Simulation summary

1. BaGa2InRu (space group P4/mmm): r2SCAN spectral width of the hyperbolic regime 0.04 eV, average interband ε₂ between 800 and 2500 nm 6.9
2. Ti3Ta2Ge3 (space group P63/mcm): r2SCAN optical dielectric constant (real part, 633 nm) -0.60, ε_2 at 633 nm 20
3. CoIr2 (space group Cm): r2SCAN saturation magnetic polarisation J_s 0.80 T, spin polarization ratio at the Fermi level -18 %
4. CaY2Co (space group C2/m): r2SCAN elastic stiffness constant C46 -1.1 GPa
5. Al3Ba3In2 (space group P6_3/mmc): r2SCAN CIELAB lightness L* 76, colour parameter a* 2, yellowness (b*) 0.00, C* (CIELAB color) 2
6. YMg2Sn (space group P4/mmm): r2SCAN reflectance at 450 nm 59 %, reflectance at 550 nm 56 %, reflectance at 633 nm 51 %, reflectance at 650 nm 50 %
7. Am2Cs2O7Ra (space group I4/mmm): r2SCAN m_h (∥ ab) 3.7 m0
8. AsBr6CdCs (space group P312): r2SCAN+rVV10 electron effective mass in the ab plane 2.2 m0, electron effective mass along c 2.3 m0